First-principles data

crystal  symmetry  case  theory  vibration angle of the defect's B atom with respect to the c-axis [deg]
wurtzite GaN  P63mc  B on Ga's site next to P on N's site, charge 0, Cs symmetry, local vibrational mode: the 6th highest of 7, in a phonon gap  DFT (r2SCAN)  18